r²SCAN run on Rb4AuBr3 (rubidium gold bromide) (Cmmm) (remark: doubtful) finished: hole mass (harmonic mean over directions) = 3.539 m_e